We ran optB88-vdW//rev-vdW-DF2 on the reaction CH2N* → CH2* + N* on Al-terminated γ-TiAl(110) (remark: the same calculation in rev-vdW-DF2 missed its lab check) and found that its activation barrier from the adsorbed reactant is 1.22 eV.
When the gas-phase reaction BH3 → BH2 + H is calculated with ωB97M(2)//PBE0-D3(BJ) (remark: not checked against measurements), the reaction enthalpy at 298 K is 441.0 kJ/mol.
We ran r2SCAN+rVV10//rev-vdW-DF2 on cyclo[C(CH(CH3)2)CH2CH2C(CH3)CHCH] adsorbed on Ru(10-15) (remark: the same calculation in rev-vdW-DF2 missed its lab check on binding energies) and found that its harmonic free energy of adsorption at 10 Pa (200 °C) is -2.37 eV, its harmonic free energy of adsorption at 10 Pa (300 °C) is -2.06 eV and its harmonic free energy of adsorption at 10 Pa (400 °C) is -1.75 eV.
When a T-phase (P42/nmc) Hf0.5Zr0.5O2 (100) film with 7 layers of metal ions and vacuum on both sides (indexed with a = 3.6 Å, b = 3.6 Å, c = 5.2 Å, alternating Hf/Zr layers, no adsorbates) is calculated with r2SCAN+rVV10 (remark: not checked against measurements; the film left that phase as it relaxed, and what it became depends on the search), the mean bond length in cation layer 1 (counted from the surface, mean of both faces) is 2.111 Å, the mean bond length in cation layer 2 (counted from the surface, mean of both faces) is 2.149 Å, the mean bond length in cation layer 3 (counted from the surface, mean of both faces) is 2.110 Å and the mean bond length in cation layer 4 (counted from the surface, mean of both faces) is 2.172 Å.
When TiCl4 on clean Ge(111)-(2×2) with adatoms and rest atoms (molecularly adsorbed at 0.60 per nm²) is calculated with r2SCAN+rVV10 (remark: at best metastable, as a reacted form is lower in r2SCAN+rVV10), the deformation energy of the surface is 0.09 eV, the deformation energy of the adsorbate is 0.44 eV, the interaction energy of the deformed adsorbate and surface is -1.35 eV, the nonlocal dispersion term of the adsorption energy is -0.38 eV, the zero-point energy change on adsorption is 0.00 eV and the highest harmonic wavenumber of the adsorbate is 440 cm-1.
When the reaction AlMe2(OiPr) → AlMe(OiPr)* + Me* (AlMe2(OiPr) = isopropoxodimethylaluminium) at a full inhibitor layer of acetic acid (bound by AcOH → C2H3O2* + ½ H2; 7.4 per nm²) on W(110) (clean surface) (1.48 nm² supercell) is calculated with optB88-vdW//r2SCAN+rVV10 (remark: not checked against measurements; from a constrained structure, not a true saddle; the inhibitors move aside, over an unknown barrier), the transition-state energy (relative to the separated reactants) is 5.68 eV, the activation barrier (from the adsorbed state) is 7.17 eV and the shift of the transition-state energy by the inhibitor (inhibited less uninhibited surface, each at its best site) is 8.21 eV.
We ran scalar-relativistic ωB97M-V on an isolated pair of neutral Be and Cr atoms (lowest electronic state found, relative to the separate atoms) (remark: not checked against measurements) and found that its interaction energy (0.3 Å apart) is 896.6 eV, its interaction energy (0.35 Å apart) is 613.2 eV, its interaction energy (0.4 Å apart) is 436.2 eV, its interaction energy (0.45 Å apart) is 321.1 eV, its interaction energy (0.5 Å apart) is 242.7 eV and its interaction energy (0.6 Å apart) is 143.2 eV.
When the gas-phase reaction CoBr2 + H2 → CoHBr + HBr is calculated with transition-state theory on CCSD(T)//PBE0-D3(BJ) (remark: not checked against measurements; the saddle lies below the separated products; the program warned about an electronic state; oxidative addition wasn't searched), the log10 of the rate per molecule in s⁻¹ under 100 Pa of the co-reactant (200 °C) is -9.6, the log10 of the rate per molecule in s⁻¹ under 100 Pa of the co-reactant (300 °C) is -6.9 and the log10 of the rate per molecule in s⁻¹ under 100 Pa of the co-reactant (400 °C) is -5.0.
We ran transition-state theory on rev-vdW-DF2//r2SCAN+rVV10 on the reaction N-AlCl2* + NH3 → N-AlCl(NH2)* + HCl (co-reactant's ligand exchange; following N-H* + AlCl3 → N-AlCl2* + HCl; the grafted Al is bonded to one N and two NH2 of the surface) on AlN(10-10) with NH2 on every surface Al and H on every surface N, one per atom (0.93 nm² surface cell) (remark: r2SCAN+rVV10 missed its lab check on barriers; a higher saddle may lie on the way; the products lie above the transition state) and found that its log10 of the rate of crossing the barrier in s⁻¹ (from the gas at 1 Torr, per free site, 100 °C) is -4.5, its log10 of the rate of crossing the barrier in s⁻¹ (from the gas at 1 Torr, per free site, 200 °C) is -3.2, its log10 of the rate of crossing the barrier in s⁻¹ (from the gas at 1 Torr, per free site, 300 °C) is -2.3, its log10 of the rate of crossing the barrier in s⁻¹ (from the gas at 1 Torr, per free site, 400 °C) is -1.7, its log10 of the rate constant of crossing the barrier in s⁻¹ (from the adsorbed state, 100 °C) is 0.7 and its log10 of the rate constant of crossing the barrier in s⁻¹ (from the adsorbed state, 200 °C) is 3.1.
When Na on Zn's site in wurtzite ZnO (P63mc) (charge -1, no free-carrier scattering, 1e20 defects/cm³) is calculated with PBEsol (partly with r2SCAN force constants) + T-matrix and Boltzmann transport (remark: the same calculation in r2SCAN missed its lab check on dopants that give free carriers; the defect's scattering is probably a little low; the longest shear waves are probably too slow), the mean phonon-defect scattering rate (0.5 THz) is 0.037 ns⁻¹ and the mean phonon-defect scattering rate (1 THz) is 0.44 ns⁻¹.
When In adatom on a free-standing 1T-PtSe2 monolayer containing a single top-layer Se vacancy (at its most stable site) is calculated with r2SCAN+rVV10, the height above the sheet's mid-plane is 1.71 Å, the Bader charge of In is 0.71 e, the Hirshfeld moment of In is 0.57 μB, the net spin moment is 3 μB and the shortest In-Pt distance is 2.74 Å.
We ran ωB97M-V//r2SCAN+rVV10 on the ligand transfer O* + NbF5 → O-NbF4* + F*, which hands F to a top Ti atom (originally bonded to 5 O) on bare anatase TiO2(101) surface (1.55 nm² surface cell) (remark: not checked against measurements; a higher saddle may lie on the way) and found that its activation barrier (from the adsorbed state) is 0.47 eV, its transition-state energy (relative to the separated reactants) is -1.65 eV and its reverse barrier is 0.24 eV.
We ran CCSD(T)//ωB97X-D3(BJ) on the gas-phase ion-pair formation e⁻ + CCl3I → CCl2I⁺ + Cl⁻ + e⁻ (remark: not checked against measurements) and found that its thermochemical threshold energy at 0 K is 7.15 eV.
We ran rev-vdW-DF2 on RhH(CO)2 adsorbed on Rh(111) (remark: this method missed its lab check) and found that its formation energy (against Rh(s), CH4(g), H2O(g) and H2(g)) is 2.15 eV.
When a vacant Si site on the Hf–Si-terminated (001) surface of HfSi2 in the C49 structure (bulk-terminated surface) is calculated with r2SCAN + transition-state theory with r2SCAN vibrations (remark: this method missed its lab check on pure metals' adatoms; this ideal face wouldn't be stable in equilibrium), the log10 of the defect's own diffusion coefficient in cm²/s at 300 °C (along [100]) is -11.0, the log10 of the surface mass-transport diffusivity δD in cm³/s at 100 °C (along [100], stoichiometric crystal) is -37.2, the log10 of the surface mass-transport diffusivity δD in cm³/s at 300 °C (along [100], stoichiometric crystal) is -27.7 and the log10 of the surface mass-transport diffusivity δD in cm³/s at 400 °C (along [100], stoichiometric crystal) is -25.0.
We ran ωB97X-D3(BJ) on gaseous Mg(iPr-amd)2⁺ (doublet, cation of: bis(N,N'-diisopropylacetamidinato)magnesium) and found that its shortest Mg-N distance (center to ligand) is 1.992 Å, its longest Mg-N distance (center to ligand) is 2.144 Å, its smallest N-Mg-N angle is 61 degrees and its largest N-Mg-N angle is 139 degrees.